[HSE06] near-interfacial N-DB (backed by 2 Si, H added) in the Si3N4/Si(001) stack, at a depth of 4.1 Å in amorphous Si3N4 from interface 2 (remark: one site in one model; shallow levels aren't counted; a lower structure may be missing): charge state stable for all Fermi levels in the Si band gap = 0.00 e
[rev-vdW-DF2] hydrogen adatom on a free-standing trigonal-prismatic (2H) MoTe2 monolayer: lowest-energy charge state for a mid-gap Fermi level = 1 e
[PBEsol ΔSCF on r2SCAN+rVV10 geometries] uncovered (110) face of molybdenum, C atom (bonded to 3 H and C) of intact adsorbed EtCOOH, surface concentration Γ = 0.89 nm⁻² (remark: its lab check passed, but had no case like this): C 1s BE (vs. EF, one-point calibration to experiment) = 284.67 eV
[HSE06-D3(BJ)//r2SCAN+rVV10] methylated amorphous SiO2 (a model of SiOCH), with 2.8 Si-CH3 and 1.4 OH per nm², reaction C8H18O3P* + H2 → OctPO3H2 + H* at a full inhibitor layer of octylphosphonic acid (bound by OctPO3H2 + OH* → PC8H18O3* + H2O; 0.7 per nm²), 1.45 nm² cell (remark: r2SCAN+rVV10 missed its lab check on layers' densities and losses; crowded by its periodic images; one patch of a glass that a learned potential made; the slab may have a lower form): energy barrier with respect to the adsorbed state = 1.50 eV, transition-state energy referenced to the reactants at infinite separation = 1.34 eV
[harmonic transition-state theory on optB88-vdW//rev-vdW-DF2] decomposition of surface-bound Al(CH3)F2 to surface-bound AlF2 and CH3 on aluminum-terminated RuAl(100) (remark: the same calculation in rev-vdW-DF2 missed its lab check on barriers): log10(kf/s⁻¹) at 200 °C = -2.3, log10(kf/s⁻¹) at 300 °C = 0.4, log10(kf/s⁻¹) at 400 °C = 2.3, log10 of the reverse rate constant in s⁻¹ at 300 °C, per site at unit coverages = 6.0, log10 of the reactive sticking coefficient at 300 °C = 0.0
[optB88-vdW//rev-vdW-DF2] breakdown of BHOH already adsorbed on ruthenium (0001) into BH* and OH* (remark: not checked against measurements; a bond is so stretched that an adsorbate may be little more than its pieces): reaction energy at infinite separation of the adsorbed species = 0.87 eV
[r2SCAN-D4//ωB97X-D3(BJ)] the product complex of the gas-phase ligand exchange RhCl(PF3)2 + Al(CH3)3 → Rh(CH3)(PF3)2 + Al(CH3)2Cl, singlet (remark: not checked against measurements): enthalpy change from the free reactants at 298 K = -187.8 kJ mol⁻¹
[transition-state theory on ωB97M-V//r2SCAN+rVV10] amorphous HfO2 film surface with an areal OH density of 6.7/nm², reaction [CH3O3S]* + HfCp(NMe2)3 → NMe2* + [CH3O3S]Hf(C5H5)(NMe2)2* (HfCp(NMe2)3 = (cyclopentadienyl)tris(dimethylamido)hafnium) at a full inhibitor layer of methanesulfonic acid (bound by MeSO3H + OH* → CH3SO3* + H2O; 4.2 per nm²), 10 Pa gas pressure, 1.19 nm² cell (remark: not checked against measurements; from a constrained structure, not a true saddle; in the adsorbed product the ligand only bridges to the surface; one patch of a glass that a learned potential made; other bonds change too; with estimated vibrations): log10 kr (reverse reaction, kr in s⁻¹) at 250 °C = -2.8
[ωB97M-V/SMD//B3LYP-D4] first intermediate along the pathway for aqueous Si–O cleavage by H3PO4 in SiO2 modeled as the Si(OH)3-OSi(OH)3 cluster, 3 further explicit waters, etchant at 1 mol/L, associative path; at this point: adduct: Si-O Wiberg bond order (bond to the leaving group) = 0.66, charge of the central Si in Knizia's intrinsic atomic orbital scheme = 1.88 e, IAO partial charge of the leaving oxygen atom = -1.02 e
[r2SCAN+rVV10] otherwise H-covered Si(001) with a (2×1) reconstruction, reaction SnCl4(g) → SnCl3* + Cl* (dissociative adsorption) at neighbouring atoms of two dimers in one row (bare Si and bare Si), 2.36 nm² surface cell (remark: not checked against measurements): energy of reaction, from isolated reactants to product = -3.38 eV
[RPBE//rev-vdW-DF2] CH3CHCH2 + O → CH2CHCH2 + OH reaction with all species adsorbed on Cu(111) (remark: not checked against measurements): reaction energy at infinite separation of the adsorbed species = -0.03 eV
[r2SCAN] beta-Si3N4 (P63/m), Zr on Si's site, charge 0: Bader partial charge q on one nitrogen atom lying 3.4 Å from the defect center = -2.31 e, Bader partial charge q on one silicon atom lying 3.7 Å from the defect center = 3.08 e
[LAK on r2SCAN geometries] amorphous InGaZnO4 (cooled at 3 K/ps), O atom (bonded to 1 Ga and 3 Zn; 2.93 Å from the defect) at an O vacancy (charge 0; the missing O was bonded to 2 Ga and 2 Zn; nearest metals Ga at 1.5 Å, Zn at 1.8 Å, Zn at 1.9 Å, Ga at 2.4 Å and Zn at 3.5 Å) (remark: such values missed their lab check; a learned potential made the glass): ¹⁷O C_Q = -3.61 MHz
[CCSD(T)//ωB97X-D3(BJ)] the gas-phase dissociation BH2Me → BHMe + H (remark: not checked against measurements): bond strength (BDE, 0 K) = 4.43 eV
[r2SCAN+rVV10//rev-vdW-DF2] the reaction SiHOC(CH3)(CHC(CH3)(O))* → SiOC(CH3)(CHC(CH3)(O))* + H* on Si-terminated IrSi(011) (axes b < a < c) (remark: not checked against measurements): reaction energy at infinite separation of the adsorbed species = 0.48 eV
[B2GP-PLYP-D3(BJ)//ωB97X-D3(BJ)] the gas-phase dissociative ionization e⁻ + InMe(iBu) → InMe⁺ + iBu + 2 e⁻ (remark: not checked against measurements): thermochemical threshold Eth(0 K) = 8.24 eV
[r2SCAN+SOC + Boltzmann transport with a constant mean free path] La2Ni2In (Pbam), r2SCAN structure, axes c < a < b (remark: not checked against measurements): orbital MR (B ⊥ I, Bλ = 100 T nm, three-axis average) = 5.4 %, orbital MR (B ⊥ I, Bλ = 1000 T nm, three-axis average) = 110 %, longitudinal orbital magnetoresistance Δρ/ρ at Bℓ = 100 T nm, averaged over three axes = 1.4 %, longitudinal orbital magnetoresistance Δρ/ρ at Bℓ = 1000 T nm, averaged over three axes = 17 %
[B2GP-PLYP-D3(BJ)//ωB97X-D3(BJ)] the gas-phase dissociative ionization e⁻ + GaMe2(dmae) → GaMe(dmae) + CH3⁺ + 2 e⁻, dmae: 2-dimethylaminoethoxo (remark: not checked against measurements): thermochemical threshold Eth(0 K) = 13.04 eV
[r2SCAN+rVV10] free-standing (-111) slab of monoclinic (P21/c) HfO2 with 6 cation layers, 2×1 cell, bare, doped with 1 Si for Hf per 87 Å² cell, dopants in the second cation layer (remark: this method missed its lab check): silicon segregation energy ΔE_seg (zero at the film center, negative = more stable) = -0.155 eV per Si
[LAK on r2SCAN geometries] amorphous In-Zn oxide (In:Zn = 5:1), O atom (bonded to 1 In and 3 Zn at 1.98 to 2.22 Å), defect-free, quenched sample 2 (remark: such values missed their lab check; a learned potential made the glass): ¹⁷O C_Q = -2.95 MHz
[r2SCAN ΔSCF on r2SCAN+rVV10 geometries] amorphous Al2O3 with 7.2 OH per nm², C atom (bonded to 3 H and C) of intact adsorbed butanal, coverage 0.90 per nm² (remark: one small patch, and a learned potential made the glass; the surface is metastable, as it has a lower form): BE(C 1s) relative to E_vac of the surface prior to adsorption (single-line experimental calibration) = 290.66 eV
[r2SCAN+rVV10] w-AlN:Sc with Sc at 29.2% of cation sites, zero pressure, single Al34Sc14N48 SQS realization, lowest switching path found with all atoms free to move independently, 48 f.u.: V‡ per cation site = 22.96 Å³, transition-state c/a ratio = 1.527, calculated Eg (at the transition state) = 3.22 eV
[B3LYP-D4/C-PCM] intermediate in the aqueous cleavage of the Sn-O bond of Sn(OH)3-OSn(OH)2CH3 (a cluster model of a tin-oxo resist) by H3PO4, 3 further explicit waters, etchant at 1 mol/L, a path on which the metal first binds the new group; at this point: with the bond whole and a new group other than water on the metal: Sn-O bond distance (bond to the leaving group) = 2.155 Å
[r2SCAN+rVV10] antipolar orthorhombic (Pbca) ZrO2 with Ca on 3.12% of the cation sites and compensating vacancies on 1.56% of the O sites, clamped to the polar phase's (001) plane at +2% biaxial strain, in its own lowest orientation, one quasi-random Zr31CaO63 cell (remark: not checked against measurements): shortest pseudocubic lattice parameter = 4.963 Å, pseudocubic lattice parameter bpc, with apc ≤ bpc ≤ cpc = 5.166 Å, longest edge of the pseudocubic cell = 5.378 Å